First-principles data

| formula | space group | case | method | remark | result |
|---|---|---|---|---|---|
| YPt6B2 | P6/mmm | on the lattice of CaPt6B2 | vdW-DF-cx | - | density of states within about 0.2 eV of the Fermi energy 0.279 states/eV per atom |
| AlNi₆Zr | P4/mmm, No. 123 | at 8 gigapascals | DFT (PBEsol) | - | density of states within about 0.2 eV of the Fermi energy 0.712 states/eV per atom |
| Mo7Ir | Pm-3 | on the lattice of Ta7Ir | DFT (LDA) | doubtful | density of states within about 0.2 eV of the Fermi energy 0.836 states/eV per atom |
| InSi | Cm, No. 8 | constrained to the SiSn lattice | DFT (r2SCAN) | doubtful | density of states within about 0.2 eV of the Fermi energy 0.391 states/eV per atom |
| Al₃Pt₂Sc | P6/mmm, No. 191 | - | hybrid DFT (HSE06) | - | density of states within about 0.2 eV of the Fermi energy 0.363 states/eV per atom |
| CuLaNiSi | P6₃mc, No. 186 | - | DFT (r2SCAN) | - | density of states within about 0.2 eV of the Fermi energy 0.646 states/eV per atom |
| C₂GeNb₄Zn | P6̄m2, No. 187 | constrained to the Nb₄AlGeC₂ lattice | DFT (r2SCAN) | - | density of states within about 0.2 eV of the Fermi energy 0.421 states/eV per atom |
| Se₂TaTe₂W | P3m1, No. 156 | under biaxial strain of -0.5% in the (0001) plane | DFT (LDA) | - | density of states within about 0.2 eV of the Fermi energy 0.516 states/eV per atom |
| C₄HfNb₃ | Pm3̄m, No. 221 | - | hybrid DFT (HSE06) | - | density of states within about 0.2 eV of the Fermi energy 0.293 states/eV per atom |
| InPt₃ | Cmmm, No. 65 | - | DFT (PBEsol) | - | density of states within about 0.2 eV of the Fermi energy 0.558 states/eV per atom; average Fermi velocity 4.200 10⁵ m/s; isotropically averaged Drude plasma energy 4.785 eV; bulk resistivity × MFP, directional mean 13.02 10⁻¹⁶ Ω m² |
| GePt | R3̄m, No. 166 | - | DFT (r2SCAN) | - | density of states within about 0.2 eV of the Fermi energy 0.322 states/eV per atom; average Fermi velocity 10.80 10⁵ m/s; isotropically averaged Drude plasma energy 7.809 eV; ω_p (basal plane) 8.050 eV; c-axis Drude plasma frequency 7.303 eV; bulk resistivity × MFP, directional mean 9.305 10⁻¹⁶ Ω m² |
| BiLa₂O₂PPd₂ | P4mm, No. 99 | at 10 gigapascals | HSE12s | - | density of states within about 0.2 eV of the Fermi energy 0.319 states/eV per atom |
| AlMgNi₂ | Fm3̄m, No. 225 | - | DFT (r2SCAN) | - | density of states within about 0.2 eV of the Fermi energy 0.585 states/eV per atom; average Fermi velocity 5.638 10⁵ m/s; isotropically averaged Drude plasma energy 6.948 eV; bulk resistivity × MFP, directional mean 7.003 10⁻¹⁶ Ω m² |
| Cu₂Nb | P6/mmm, No. 191 | - | HISS+SOC | - | density of states within about 0.2 eV of the Fermi energy 0.175 states/eV per atom; average Fermi velocity 7.314 10⁵ m/s |
| ScTaO2 | R3m | - | DFT (r2SCAN) | - | density of states within about 0.2 eV of the Fermi energy 0.293 states/eV per atom; average Fermi velocity 3.162 10⁵ m/s; isotropically averaged Drude plasma energy 2.584 eV; ω_p (basal plane) 3.047 eV; c-axis Drude plasma frequency 1.212 eV; bulk resistivity × MFP, directional mean 25.56 10⁻¹⁶ Ω m² |
| NbNiTa | Fmmm, No. 69 | - | TM | - | density of states within about 0.2 eV of the Fermi energy 1.063 states/eV per atom |